Simulation summary

Crystal; Case; Theory; Remark; Result
bare anatase-phase TiO2 (101) substrate; -; HSE06 ΔSCF on r2SCAN+rVV10 geometries; -; core-level O 1s binding energy (interior line, about 6 Å deep, from the vacuum level, calibrated to one measured line) 535.64 eV
pristine (001) facet of monoclinic-phase WO3; ordered monolayer of the thiol C2H6S (R-SH → RS* + H*, R = ethyl, H* on a surface anion), 1.84 molecules per nm², 1 per cell; rev-vdW-DF2; "this kind of calculation missed its lab check; such changes were mostly too negative; protons moved, so the layer isn't quite the equation's product"; change in work function on coating (the step in the vacuum level, with no band bending) -1.32 eV
gas-phase dissociation Si(iBu)Cl2 → Si(iBu)Cl + Cl; -; B2GP-PLYP-D3(BJ)//ωB97X-D3(BJ); not checked against measurements; bond dissociation energy at 0 K 3.41 eV
amorphous mixed oxide of indium, gallium and zinc in the atomic proportions 5:1:6; "In atom (with a share of the trapped electrons; neighbours O at 2.08, 2.16 and 2.19 Å; H at 2.24 Å; nearest metal Zn at 2.56 Å; 1.97 Å from the defect) at an O vacancy holding one H (charge -1; as H on metal; the missing O was bonded to 2 In and 2 Zn; nearest metals Zn at 1.8 Å, In at 2.0 Å, Zn at 2.3 Å, In at 2.7 Å and In at 3.7 Å)"; LAK ΔSCF on r2SCAN geometries; "not checked against measurements; a learned potential made the glass; it may ionize in a larger cell; metals trap two of the electrons, and in HSE06 such forms are almost never as stable as charge +1; without the cell's charged background, about 0.2 eV higher per unit of positive charge"; core-level In 3d binding-energy shift (relative to its element's mean in the defect-free film) -0.77 eV